Computed values

HSE06-D3(BJ)//r2SCAN+rVV10 run on F-terminated Si0.5Ge0.5(100)-(2×1) with one F per dimer atom, etch step (*Ge)(*GeF)(*Si)SiF + HF(g) → (*GeF)(*Si)SiF2 + *GeH (HF breaking the Si-Ge back bond), reacting Si initially bonded to F (1.59 Å), Si (2.35 Å), Ge (2.39 Å) and Ge (2.47 Å), breaking the 2.39 Å bond, cell area 1.22 nm² (remark: r2SCAN+rVV10 missed its lab check on barriers; one random arrangement of the alloy) finished: Ea (from the adsorbed state) = 1.66 eV, relative TS energy (separated reactants = 0) = 1.20 eV, energy barrier for the reverse reaction = 1.63 eV
r2SCAN+rVV10 run on amorphous SiOₓ with x = 1.75 (modelled as Si40O70), reaction Si-O + H2O → Si-OH + H-O of one molecule with one Si-O bond, at one 1.64 Å bond picked for a low transition state and for a low product, with the attacked Si bonded to 3 O and 1 Si, and the leaving O to 2 Si at an angle of 139° to the bond, in the product (remark: the glass is a bond-switching model) finished: distance between the attacked Si and the leaving O = 3.29 angstrom, r(Si_attacked–O_molecule) = 1.64 angstrom, O–H distance (O from the molecule, H the transferred atom) = 1.79 angstrom, O(leaving)–H(transferred) distance = 0.97 angstrom
LAK on r2SCAN geometries run on InGaZnO4 (amorphous), O atom (bonded to 3 In and 1 Ga; 3.54 Å from the defect) at interstitial H (charge +1; as a hydroxyl; nearest metals Zn at 2.3 Å, Zn at 2.4 Å, Zn at 2.5 Å, In at 2.5 Å and In at 2.7 Å) (remark: such values missed their lab check; a learned potential made the glass) finished: nuclear quadrupole coupling constant C_Q of ¹⁷O = 2.04 MHz
DFT-r2SCAN run on asymmetric coincidence-site-lattice GB in bcc Mo, Σ = 75, 52.2°, (3 -4 0)/(2 -11 10), with F interstitial, MLFF-screened site, rank 67 out of 129 counting from the most stable, areal solute concentration 0.67 atoms/nm² (remark: not checked against measurements) finished: segregation energy E_seg, referenced to the lowest-energy site in bulk Mo (negative means segregation is favorable) = -1.14 eV